* InHgTeI (space group P3m1), -1.6% isotropic strain within the (0001) plane: rVV10 computed electronic band gap 0.57 eV